a-InGaZnO₄ at a low density of 5.24 g/cm³, O atom (bonded to 2 Ga and 1 Zn; 3.79 Å from the defect) at an O vacancy holding two H (charge 0; as two H on metals; the missing O was bonded to 2 Ga and 1 Zn; nearest metals Ga at 1.7 Å, Ga at 1.9 Å, Zn at 3.4 Å, In at 3.9 Å and Ga at 4.1 Å)
functional: HSE06 on r²SCAN geometries
remark: such values missed their lab check; a learned potential made the glass
nuclear quadrupole coupling constant C_Q of ¹⁷O: 5.47 MHz